First-principles data

| formula | space group | functional | result |
|---|---|---|---|
| InPdSc2 | P4/mmm | DFT (r2SCAN) | shear modulus 36.3 GPa; Young's modulus 96.0 GPa; Poisson's ratio ν 0.32; theoretical density 6.39 g cm⁻³; B 89.8 GPa; universal anisotropy factor AU 1.2 |
| PdRhZn6 | P4/mmm | DFT (r2SCAN) | free-carrier plasma energy without interband screening 7.31 eV; lowest bare plasma energy over all polarisations 7.14 eV; lowest volume plasmon energy Ep 14.27 eV; plasmonic figure of merit −ε′/ε″ at 633 nm 1.4; absorptance averaged over the solar spectrum in the opaque limit 28 %; luminous transmittance T_lum for a 10 nm thin film 50 % |
| C14H16N2O2S4 | P21/c | r²SCAN+rVV10 | hole effective mass at 2° from the a axis 12 m₀; b-axis hole mass mh,b 24 m₀; hole effective mass at 2° from the c* axis 43 m₀ |
| CaGeHNaO4 | P21 | DFT (r2SCAN) | hydrogen 1s occupation number per atom 0.4; H 1s-band center vs. VBM (occupied states) -5.83 eV |
| AlMgPd2Sr2 | Ibam | DFT (r2SCAN) | ratio of absorption cross-section to particle volume for a small sphere suspended in water at wavelengths of 400 to 700 nm 36 μm²/μm³; ratio of absorption cross-section to particle volume for a small sphere suspended in water at wavelengths of 700 to 1350 nm 4.1 μm²/μm³ |
| CsGePuS3 | P21/m | r²SCAN+rVV10 | site-projected magnetic moment of Pu 4.70 μ_B |
| Ag7FSe3 | Cm | DFT (r2SCAN) | computed bandgap 0.00 eV |
| LaMgPt2 | R-3m | DFT (r2SCAN) | average volume per atom 21.6 Å³ per atom |